Relaxed structures from a DFT study of As on Ga's site next to B on Ga's site in GaAs (F-43m)

They can include metastable forms, forms that only their symmetry keeps from distorting, and reference structures, such as a clean host or a free molecule. Many lattices were held, and may come from another functional. Learned potentials proposed many of the starting structures, and made any amorphous part.

A supercell with the defect (33 As, 1 B and 30 Ga atoms), relaxed in r2SCAN:
64
Lattice="0 0 -11.3358 11.3362 0 0 0 -11.3362 0" pbc="T T T"
Ga 8.523 -8.52 -11.296
Ga 8.466 -2.846 -11.317
As 0.118 -0.143 -11.296
As 4.216 -7.111 -9.961
As 1.405 -4.166 -9.979
As 4.24 -1.403 -9.953
As 7.038 -9.913 -9.935
As 1.43 -9.834 -9.907
As 9.923 -7.051 -9.924
As 7.058 -4.272 -9.917
As 9.714 -1.412 -9.801
Ga 2.842 -11.324 -8.515
Ga 5.649 -8.478 -8.516
Ga 11.306 -8.466 -8.483
Ga 8.494 -5.655 -8.491
Ga 2.812 -5.635 -8.539
Ga 5.643 -2.826 -8.52
Ga 11.277 -2.814 -8.517
Ga 8.393 -11.308 -8.403
As 4.279 -9.924 -7.09
As 1.442 -7.105 -7.079
As 7.088 -7.087 -7.083
As 9.936 -4.279 -7.065
As 4.234 -4.222 -7.081
As 1.401 -1.404 -7.12
As 9.935 -9.913 -7.05
As 7.016 -1.433 -7.035
Ga 0.023 -5.709 -5.653
Ga 5.672 -5.649 -5.685
Ga 2.818 -2.77 -5.656
Ga 8.502 -2.844 -5.681
Ga 0.067 -11.326 -5.631
Ga 2.867 -8.547 -5.645
Ga 8.522 -8.483 -5.645
Ga 5.649 -0.011 -5.605
As 4.275 -7.085 -4.268
As 1.44 -4.262 -4.282
As 9.933 -1.415 -4.28
As 7.131 -9.928 -4.235
As 9.973 -7.133 -4.199
As 7.076 -4.233 -4.247
As 4.128 -1.269 -4.158
As 1.626 -10.081 -4.125
Ga 5.653 -8.547 -2.861
Ga 2.864 -5.658 -2.856
Ga 0.096 -2.77 -2.902
Ga 5.624 -2.788 -2.855
B 2.938 -0.013 -2.923
Ga 0.117 -8.591 -2.81
Ga 8.53 -5.651 -2.818
Ga 8.537 -0.037 -2.812
As 1.691 -1.24 -1.771
As 4.125 -10.069 -1.615
As 9.987 -9.968 -1.355
As 1.429 -7.057 -1.435
As 7.105 -7.134 -1.425
As 4.284 -4.266 -1.425
As 9.967 -4.17 -1.428
As 7.078 -1.427 -1.421
Ga 5.622 -11.327 -0.066
Ga 2.837 -8.546 -0.109
Ga 2.845 -2.757 -0.122
Ga 5.682 -5.713 -0.001
Ga 0.004 -5.633 -0.019

A supercell with the defect (33 As, 1 B and 30 Ga atoms), relaxed in HSE06:
64
Lattice="0 0 -11.3358 11.3362 0 0 0 -11.3362 0" pbc="T T T"
Ga 8.524 -8.521 -11.295
Ga 8.467 -2.842 -11.315
As 0.115 -0.147 -11.296
As 4.213 -7.114 -9.965
As 1.407 -4.162 -9.981
As 4.24 -1.405 -9.953
As 7.037 -9.914 -9.936
As 1.421 -9.846 -9.913
As 9.923 -7.051 -9.925
As 7.059 -4.273 -9.919
As 9.716 -1.402 -9.8
Ga 2.84 -11.329 -8.515
Ga 5.649 -8.476 -8.517
Ga 11.304 -8.469 -8.485
Ga 8.495 -5.656 -8.491
Ga 2.811 -5.635 -8.542
Ga 5.644 -2.828 -8.521
Ga 11.278 -2.811 -8.519
Ga 8.388 -11.307 -8.398
As 4.276 -9.923 -7.095
As 1.442 -7.107 -7.081
As 7.088 -7.087 -7.083
As 9.935 -4.276 -7.066
As 4.233 -4.223 -7.082
As 1.4 -1.405 -7.118
As 9.936 -9.914 -7.048
As 7.013 -1.435 -7.031
Ga 0.022 -5.709 -5.655
Ga 5.672 -5.649 -5.685
Ga 2.82 -2.77 -5.654
Ga 8.503 -2.843 -5.677
Ga 0.068 -11.327 -5.627
Ga 2.866 -8.548 -5.645
Ga 8.523 -8.483 -5.644
Ga 5.646 -0.008 -5.606
As 4.275 -7.086 -4.268
As 1.441 -4.263 -4.281
As 9.935 -1.416 -4.276
As 7.134 -9.929 -4.234
As 9.977 -7.137 -4.197
As 7.076 -4.234 -4.246
As 4.125 -1.264 -4.155
As 1.634 -10.088 -4.121
Ga 5.654 -8.549 -2.861
Ga 2.865 -5.66 -2.857
Ga 0.103 -2.766 -2.897
Ga 5.623 -2.786 -2.856
B 2.943 -0.008 -2.926
Ga 0.123 -8.598 -2.808
Ga 8.533 -5.654 -2.818
Ga 8.54 -0.038 -2.808
As 1.693 -1.222 -1.772
As 4.12 -10.073 -1.622
As 1.428 -7.056 -1.434
As 7.105 -7.134 -1.425
As 4.281 -4.262 -1.428
As 9.968 -4.167 -1.429
As 7.077 -1.426 -1.421
As 9.994 -9.973 -1.347
Ga 5.619 -11.327 -0.067
Ga 2.832 -8.552 -0.112
Ga 2.841 -2.749 -0.128
Ga 5.678 -5.711 -0.004
Ga 0.004 -5.63 -0.018

A supercell with the defect (33 As, 1 B and 30 Ga atoms), relaxed in PBEsol:
64
Lattice="0 0 -11.3358 11.3362 0 0 0 -11.3362 0" pbc="T T T"
Ga 8.525 -8.521 -11.298
Ga 5.683 -5.717 -11.334
Ga 8.463 -2.847 -11.324
As 0.129 -0.149 -11.291
As 4.212 -7.113 -9.962
As 1.405 -4.166 -9.979
As 4.238 -1.405 -9.953
As 7.036 -9.912 -9.938
As 1.431 -9.83 -9.904
As 9.922 -7.05 -9.925
As 7.059 -4.27 -9.918
As 9.72 -1.403 -9.819
Ga 2.844 -11.324 -8.512
Ga 5.648 -8.477 -8.516
Ga 11.304 -8.464 -8.481
Ga 8.496 -5.654 -8.491
Ga 2.813 -5.634 -8.539
Ga 5.643 -2.828 -8.521
Ga 11.277 -2.813 -8.521
Ga 8.396 -11.303 -8.403
As 4.283 -9.926 -7.089
As 1.446 -7.107 -7.08
As 7.088 -7.087 -7.083
As 9.939 -4.278 -7.065
As 4.233 -4.219 -7.079
As 1.399 -1.404 -7.122
As 9.938 -9.914 -7.046
As 7.016 -1.432 -7.04
Ga 0.027 -5.714 -5.651
Ga 5.671 -5.648 -5.686
Ga 2.815 -2.768 -5.654
Ga 8.502 -2.843 -5.684
Ga 0.073 -11.328 -5.625
Ga 2.87 -8.551 -5.644
Ga 8.522 -8.481 -5.645
Ga 5.651 -0.016 -5.598
As 4.274 -7.084 -4.268
As 1.441 -4.262 -4.281
As 9.93 -1.414 -4.282
As 7.135 -9.928 -4.234
As 9.976 -7.135 -4.196
As 7.074 -4.231 -4.249
As 4.115 -1.264 -4.151
As 1.637 -10.089 -4.116
Ga 5.652 -8.55 -2.863
Ga 2.866 -5.657 -2.854
Ga 0.091 -2.773 -2.903
Ga 5.618 -2.788 -2.859
B 2.939 -0.007 -2.913
Ga 0.121 -8.599 -2.807
Ga 8.529 -5.653 -2.821
Ga 8.54 -0.037 -2.808
As 1.68 -1.235 -1.771
As 4.12 -10.072 -1.619
As 9.989 -9.971 -1.352
As 1.426 -7.054 -1.436
As 7.103 -7.135 -1.428
As 4.284 -4.264 -1.423
As 9.965 -4.171 -1.431
As 7.073 -1.426 -1.425
Ga 5.62 -11.327 -0.066
Ga 2.835 -8.547 -0.113
Ga 2.838 -2.757 -0.122
Ga 0.003 -5.632 -0.018

A supercell with the defect (33 As, 1 B and 30 Ga atoms), relaxed in RPBE:
64
Lattice="0 0 -11.3358 11.3362 0 0 0 -11.3362 0" pbc="T T T"
Ga 8.532 -8.53 -11.297
Ga 8.462 -2.844 -11.323
As 0.139 -0.177 -11.272
As 4.2 -7.113 -9.966
As 1.401 -4.155 -9.985
As 4.234 -1.404 -9.957
As 7.031 -9.91 -9.938
As 1.427 -9.837 -9.907
As 9.921 -7.047 -9.927
As 7.058 -4.273 -9.919
As 9.705 -1.39 -9.809
Ga 2.846 -11.321 -8.512
Ga 5.642 -8.469 -8.519
Ga 11.298 -8.465 -8.484
Ga 8.495 -5.652 -8.489
Ga 2.803 -5.627 -8.545
Ga 5.637 -2.829 -8.527
Ga 11.266 -2.807 -8.526
Ga 8.379 -11.294 -8.388
As 4.288 -9.927 -7.088
As 1.446 -7.109 -7.083
As 7.088 -7.088 -7.084
As 9.944 -4.283 -7.061
As 4.229 -4.222 -7.082
As 1.397 -1.404 -7.127
As 9.938 -9.913 -7.043
As 7.011 -1.442 -7.034
Ga 5.672 -5.647 -5.688
Ga 2.816 -2.766 -5.658
Ga 8.506 -2.847 -5.682
Ga 0.076 -11.325 -5.626
Ga 2.869 -8.548 -5.647
Ga 8.523 -8.477 -5.643
Ga 0.027 -5.721 -5.646
Ga 5.656 -0.013 -5.595
As 4.276 -7.084 -4.269
As 1.442 -4.263 -4.282
As 9.933 -1.414 -4.283
As 7.142 -9.929 -4.23
As 9.978 -7.142 -4.184
As 7.076 -4.234 -4.246
As 4.117 -1.261 -4.154
As 1.642 -10.089 -4.118
Ga 5.654 -8.549 -2.862
Ga 2.868 -5.656 -2.855
Ga 0.099 -2.767 -2.901
Ga 5.617 -2.787 -2.864
B 2.946 -0.002 -2.925
Ga 0.123 -8.611 -2.803
Ga 8.532 -5.652 -2.815
Ga 8.549 -0.036 -2.802
As 1.684 -1.216 -1.778
As 4.12 -10.074 -1.627
As 1.424 -7.052 -1.437
As 7.109 -7.141 -1.425
As 4.286 -4.265 -1.421
As 9.968 -4.162 -1.433
As 7.074 -1.426 -1.427
As 10.009 -9.992 -1.331
Ga 5.618 -11.325 -0.069
Ga 2.833 -8.553 -0.121
Ga 2.832 -2.748 -0.135
Ga 5.682 -5.722 0
Ga 0.001 -5.629 -0.02
